* amorphous Ga-Zn-O with Ga:Zn = 1:5, Zn atom (bonded to 4 O; 3.56 Å from the defect) at an O vacancy holding two H (charge 0; as two H on metals; the missing O was bonded to 1 Ga and 3 Zn; nearest metals Ga at 1.6 Å, Zn at 2.1 Å, Zn at 2.2 Å, Zn at 3.0 Å and Zn at 3.5 Å): LAK on r²SCAN geometries (remark: such values missed their lab check; a learned potential made the glass; includes a lasting rearrangement of the glass) nuclear quadrupole coupling constant C_Q of ⁶⁷Zn 17.5 MHz
* amorphous In-Zn-O with In:Zn = 1:5, Zn atom (bonded to 5 O; 3.55 Å from the defect) at interstitial H (charge -1; as a hydroxyl; nearest metals Zn at 2.4 Å, Zn at 2.4 Å, In at 2.6 Å, Zn at 2.7 Å and In at 2.9 Å): LAK on r²SCAN geometries (remark: such values missed their lab check; a learned potential made the glass; it may ionize in a larger cell; metals trap two of the electrons, and in HSE06 such forms are almost never as stable as charge +1) nuclear quadrupole coupling constant C_Q of ⁶⁷Zn -16.5 MHz
* amorphous In-Ga-Zn-O (In:Ga:Zn = 5:1:6), Zn atom (bonded to 4 O; 2.91 Å from the defect) at interstitial H (charge +1; as a hydroxyl; nearest metals In at 2.6 Å, In at 2.7 Å, In at 2.7 Å, Zn at 2.9 Å and Ga at 2.9 Å): HSE06 on r²SCAN geometries (remark: such values missed their lab check; a learned potential made the glass; includes a lasting rearrangement of the glass) nuclear quadrupole coupling constant C_Q of ⁶⁷Zn 16.2 MHz
* amorphous In-Zn oxide (In:Zn = 1:2), Zn atom (neighbours O at 1.95, 1.98 and 1.99 Å; H at 1.67 Å; nearest metal Zn at 3.00 Å; 1.67 Å from the defect) at an O vacancy holding one H (charge +1; as H on metal; the missing O was bonded to 1 In and 3 Zn; nearest metals Zn at 1.9 Å, Zn at 2.0 Å, In at 2.3 Å, Zn at 2.6 Å and Zn at 3.4 Å): HSE06 on r²SCAN geometries (remark: such values missed their lab check; a learned potential made the glass) nuclear quadrupole coupling constant C_Q of ⁶⁷Zn -7.9 MHz, EFG asymmetry parameter η 0.44
* amorphous In-Ga-Zn-O (In:Ga:Zn = 2:3:1), Zn atom (bonded to 4 O; to 5 O without the defect; 3.64 Å from the defect) at interstitial H (charge -1; as a hydroxyl; nearest metals In at 2.6 Å, Ga at 2.6 Å, In at 2.7 Å, Ga at 2.8 Å and In at 2.8 Å): r²SCAN (remark: such values missed their lab check; a learned potential made the glass; metals trap two of the electrons, and in HSE06 such forms are almost never as stable as charge +1; includes a lasting rearrangement of the glass) nuclear quadrupole coupling constant C_Q of ⁶⁷Zn -25.7 MHz, EFG asymmetry parameter η 0.72
* amorphous Ga-Zn-O with Ga:Zn = 1:1, Zn atom (neighbours O at 1.86, 2.02, 2.16 and 2.18 Å; nearest metal Zn at 2.87 Å; 2.42 Å from the defect) at an O vacancy (charge +2; the missing O was bonded to 1 Ga and 2 Zn; nearest metals Zn at 1.9 Å, Ga at 2.4 Å, Zn at 2.4 Å, Ga at 2.7 Å and Zn at 2.8 Å): r²SCAN (remark: such values missed their lab check; a learned potential made the glass; the sign means little, as η is near 1) nuclear quadrupole coupling constant C_Q of ⁶⁷Zn 38.8 MHz, EFG asymmetry parameter η 0.91
* amorphous In-Ga-Zn oxide (In:Ga:Zn = 1:3:2), Zn atom (bonded to 4 O at 1.89 to 1.98 Å), defect-free, quenched sample 6: LAK on r²SCAN geometries (remark: such values missed their lab check; a learned potential made the glass) nuclear quadrupole coupling constant C_Q of ⁶⁷Zn 22.2 MHz
* amorphous In-Ga-Zn-O (In:Ga:Zn = 2:1:3), Zn atom (bonded to 4 O; 2.99 Å from the defect) at an O vacancy holding one H (charge -1; as H on metal; the missing O was bonded to 2 In, 1 Ga and 1 Zn; nearest metals In at 1.8 Å, In at 2.2 Å, Ga at 2.4 Å, Zn at 2.8 Å and Zn at 3.4 Å): r²SCAN (remark: such values missed their lab check; a learned potential made the glass; it may ionize in a larger cell; metals trap two of the electrons, and in HSE06 such forms are almost never as stable as charge +1; includes a lasting rearrangement of the glass) nuclear quadrupole coupling constant C_Q of ⁶⁷Zn 23.9 MHz, EFG asymmetry parameter η 0.63
* amorphous In-Ga-Zn-O (In:Ga:Zn = 1:3:6), Zn atom (bonded to 4 O; 3.15 Å from the defect) at interstitial H (charge +1; as a hydroxyl; nearest metals Zn at 2.4 Å, Zn at 2.4 Å, Zn at 2.5 Å, In at 2.8 Å and Ga at 2.8 Å): HSE06 on r²SCAN geometries (remark: such values missed their lab check; a learned potential made the glass; includes a lasting rearrangement of the glass) nuclear quadrupole coupling constant C_Q of ⁶⁷Zn 8.9 MHz
* amorphous Ga-Zn-O with Ga:Zn = 1:2, Zn atom (bonded to 4 O; 3.53 Å from the defect) at an O vacancy holding one H (charge +1; as H on metal; the missing O was bonded to 1 Ga and 2 Zn; nearest metals Ga at 1.8 Å, Zn at 1.9 Å, Zn at 2.6 Å, Zn at 3.4 Å and Ga at 3.4 Å): HSE06 on r²SCAN geometries (remark: such values missed their lab check; a learned potential made the glass) nuclear quadrupole coupling constant C_Q of ⁶⁷Zn 17.9 MHz
* amorphous In-Ga-Zn-O (In:Ga:Zn = 1:1:2), Zn atom (bonded to 4 O; 3.16 Å from the defect) at an O vacancy holding one H (charge +1; as H on metal; the missing O was bonded to 1 Ga and 3 Zn; nearest metals Zn at 1.8 Å, Zn at 1.8 Å, Zn at 2.2 Å, Ga at 2.7 Å and Zn at 3.3 Å): r²SCAN (remark: such values missed their lab check; a learned potential made the glass) nuclear quadrupole coupling constant C_Q of ⁶⁷Zn 21.3 MHz, EFG asymmetry parameter η 0.57
* amorphous In-Ga-Zn-O (In:Ga:Zn = 1:1:4), Zn atom (bonded to 4 O at 1.93 to 2.04 Å), pristine, quenched model 5: LAK on r²SCAN geometries (remark: such values missed their lab check; a learned potential made the glass) nuclear quadrupole coupling constant C_Q of ⁶⁷Zn 19.9 MHz
* amorphous In-Zn-O with In:Zn = 2:1, Zn atom (bonded to 4 O; 2.08 Å from the defect) at an O vacancy (charge 0; the missing O was bonded to 2 In and 1 Zn; nearest metals In at 1.5 Å, In at 1.9 Å, Zn at 2.1 Å, Zn at 3.6 Å and In at 3.6 Å): HSE06 on r²SCAN geometries (remark: such values missed their lab check; a learned potential made the glass; includes a lasting rearrangement of the glass) nuclear quadrupole coupling constant C_Q of ⁶⁷Zn -21.4 MHz
* amorphous InGaZnO4 (cooled at 3 K/ps), Zn atom (bonded to 4 O; 3.60 Å from the defect) at an O vacancy (charge +2; the missing O was bonded to 3 Ga; nearest metals Ga at 1.6 Å, Ga at 2.1 Å, Ga at 2.7 Å, Ga at 2.7 Å and In at 3.2 Å): LAK on r²SCAN geometries (remark: such values missed their lab check; a learned potential made the glass; includes a lasting rearrangement of the glass) nuclear quadrupole coupling constant C_Q of ⁶⁷Zn -13.4 MHz
* amorphous In-Zn oxide (In:Zn = 5:1), Zn atom (bonded to 4 O; 3.24 Å from the defect) at interstitial H (charge -1; as a hydroxyl; nearest metals In at 2.4 Å, In at 2.7 Å, In at 2.8 Å, In at 2.8 Å and Zn at 3.2 Å): LAK on r²SCAN geometries (remark: such values missed their lab check; a learned potential made the glass; it may ionize in a larger cell; metals trap two of the electrons, and in HSE06 such forms are almost never as stable as charge +1; includes a lasting rearrangement of the glass) nuclear quadrupole coupling constant C_Q of ⁶⁷Zn -23.4 MHz